Relaxed structures from a DFT study of these cases:
- a 2-atom Pt cluster on Ru(0001), with a quarter layer of O in hcp hollows (2×2)
- a single Pt adatom on Ru(0001), with a quarter layer of O in hcp hollows (2×2)
- a 3-atom Pt cluster on Ru(0001), with a quarter layer of O in hcp hollows (2×2)
- a 4-atom Pt cluster on Ru(0001), with a quarter layer of O in hcp hollows (2×2)
- a 5-atom Pt cluster on Ru(0001), with a quarter layer of O in hcp hollows (2×2)
- a 6-atom Pt cluster on Ru(0001), with a quarter layer of O in hcp hollows (2×2)

They can include metastable forms and reference structures, such as a clean host or a free molecule. Learned potentials proposed many of the starting structures, and made any amorphous part.

A slab (O4PtRu64), relaxed in PBEsol with the first 32 atoms held:
69
Lattice="10.788 0 0 -5.394 9.3427 0 0 0 26" pbc="T T F"
Ru -0.004 1.56 2
Ru 2.693 1.56 2
Ru 5.39 1.56 2
Ru 8.087 1.56 2
Ru -1.353 3.896 2
Ru 1.344 3.896 2
Ru 4.041 3.896 2
Ru 6.738 3.896 2
Ru -2.701 6.231 2
Ru -0.004 6.231 2
Ru 2.693 6.231 2
Ru 5.39 6.231 2
Ru -4.05 8.567 2
Ru -1.353 8.567 2
Ru 1.344 8.567 2
Ru 4.041 8.567 2
Ru 1.344 0.781 4.126
Ru 4.041 0.781 4.126
Ru 6.738 0.781 4.126
Ru 9.435 0.781 4.126
Ru -0.004 3.117 4.126
Ru 2.693 3.117 4.126
Ru 5.39 3.117 4.126
Ru 8.087 3.117 4.126
Ru -1.353 5.453 4.126
Ru 1.344 5.453 4.126
Ru 4.041 5.453 4.126
Ru 6.738 5.453 4.126
Ru -2.701 7.788 4.126
Ru -0.004 7.788 4.126
Ru 2.693 7.788 4.126
Ru 5.39 7.788 4.126
Ru 5.39 1.55 6.211
Ru -0.004 1.56 6.208
Ru -2.693 6.236 6.211
Ru 2.685 6.236 6.211
Ru 2.693 1.536 6.266
Ru 8.088 1.536 6.266
Ru -1.332 3.907 6.266
Ru 1.324 3.907 6.266
Ru 4.062 3.906 6.259
Ru 6.719 3.907 6.259
Ru -0.004 6.204 6.259
Ru 5.39 6.208 6.259
Ru -4.029 8.579 6.266
Ru -1.376 8.58 6.259
Ru 1.368 8.58 6.259
Ru 4.022 8.579 6.266
Ru 3.964 0.736 8.348
Ru 6.816 0.736 8.348
Ru 2.689 3.114 8.272
Ru 8.091 3.114 8.272
Ru -1.275 5.408 8.348
Ru 1.267 5.407 8.348
Ru -0.004 7.788 8.257
Ru 5.39 7.792 8.272
Ru -2.701 7.878 8.348
Ru 2.693 7.878 8.348
Ru 1.42 0.738 8.353
Ru 9.36 0.737 8.353
Ru -0.004 3.204 8.353
Ru 5.39 3.184 8.368
Ru 4.1 5.419 8.367
Ru 6.68 5.418 8.368
O 5.39 1.496 9.483
O -0.004 1.56 9.485
O -2.646 6.263 9.483
O 2.638 6.263 9.483
Pt 5.39 4.674 10.442
